Computed values

According to vdW-DF2, ordered Zn$_{0.25}$Cd$_{0.75}$S$_{0.5}$Se$_{0.5}$ [Cm, monoclinic] has an excess enthalpy over a mechanical mixture of Cm Cd$_{2}$SSe and Cm Zn$_{2}$SSe of 13.47 meV atom⁻¹.